| Compound | Case | Theory | Remark | Most stable charge state over the full Ge bandgap [e] |
|---|---|---|---|---|
| an O dangling bond (backed by one Ge) with added H near the interface of GeO2 on Ge(001) | 5.0 Å into the amorphous GeO2 from interface 2 | DFT-r2SCAN | one site in one model; shallow levels aren't counted; a lower structure may be missing | 0.00 |